Simulation summary

When a Ge dangling bond (backed by three Ge) with added F near the interface of GeO2 on Ge(001) (model 2) (located in Ge, interface 1 at a distance of 2.3 Å) is calculated with HISS (remark: one site in one model; shallow levels aren't counted; a lower structure may be missing), the stable charge across the gap of Ge is 0.00 e.